Relaxed structures from a DFT study of an ordered monolayer of the phosphonic acid C6H6F9O3P (R-PO(OH)2 → RPO3H* + ½ H2, R = 1H,1H,2H,2H-perfluorohexyl) on bare TiN(100)

They can include metastable forms, forms that only their symmetry keeps from distorting, and reference structures, such as a clean host or a free molecule. Many lattices were held, and may come from another functional. Learned potentials proposed many of the starting structures, and made any amorphous part.

A slab (6 C, 9 F, 5 H, 16 N, 3 O, 1 P and 16 Ti atoms), relaxed in rev-vdW-DF2 with the first 16 atoms held:
56
Lattice="5.7992 3.3138 0 -4.9708 3.3138 0 0 0 36" pbc="T T F"
N 0 0 1
N -2.485 1.657 1
Ti -0.414 2.071 1
N 1.657 2.485 1
Ti 3.728 2.9 1
Ti -2.9 3.728 1
N -0.828 4.142 1
Ti 1.243 4.556 1
Ti 0 0 3.112
Ti -2.485 1.657 3.112
N -0.414 2.071 3.112
Ti 1.657 2.485 3.112
N 3.728 2.9 3.112
N -2.9 3.728 3.112
Ti -0.828 4.142 3.112
N 1.243 4.557 3.112
N 0 0 5.242
N -2.486 1.657 5.247
Ti -0.403 2.097 5.229
Ti 3.713 2.875 5.234
Ti -2.885 3.753 5.236
Ti 1.23 4.529 5.227
N 1.657 2.484 5.261
N -0.829 4.143 5.261
Ti -0.001 0.004 7.223
Ti -2.488 1.66 7.237
N -0.429 2.053 7.335
N 1.257 4.572 7.318
Ti 1.664 2.474 7.389
N 3.737 2.915 7.365
N -2.908 3.715 7.375
Ti -0.832 4.149 7.388
O 1.485 2.55 9.48
O -0.602 4.135 9.46
P 0.653 3.623 10.158
O 1.689 4.838 10.443
H 1.242 5.659 10.733
H -0.445 2.054 11.516
C 0.101 2.98 11.764
H -1.683 4.229 11.919
F 4.841 2.825 12.234
H 0.977 2.692 12.363
C -0.859 3.878 12.563
C -0.201 5.103 13.171
H -1.296 3.287 13.381
F 1.094 4.849 13.573
F 2.849 2.908 13.999
F -0.199 0.905 14.385
C 4.038 2.368 14.416
F -2.475 1.985 15.243
C 4.843 3.447 15.228
F -1.216 4.66 15.282
C 3.952 4.423 16.058
F 0.707 6.122 16.094
F 3.03 3.74 16.772
F -1.065 1.808 16.912
